First-principles data

According to r2SCAN+rVV10, Bi2Sb2TeSe5 (P-1) has a calculated electronic band gap of 0.53 eV.

According to hybrid DFT (HSE06), Be₈SiC₅ (#115) has a calculated electronic band gap of 1.44 eV.

According to DFT (r2SCAN), the molybdenum nitride Mo₃N₄ (#60) has a calculated electronic band gap of 0.00 eV.

At the DFT (r2SCAN) level, the gadolinium indium oxide GdIn₃O₆ (#5) shows a calculated electronic band gap of 1.94 eV.